With r2SCAN+rVV10, we obtain for polar orthorhombic (Pca21) HfO2 with Pr on 6.25% of the cation sites and compensating vacancies on 1.56% of the O sites (no applied stress, one SQS realization with cell contents Hf30Pr2O63) an effective coordination number of praseodymium of 6.5, a mean Pr bond length of 2.358 angstrom, an effective coordination number of hafnium of 6.6, a mean Hf bond length of 2.129 angstrom, an effective coordination number of oxygen of 3.3 and a mean O bond length of 2.134 angstrom.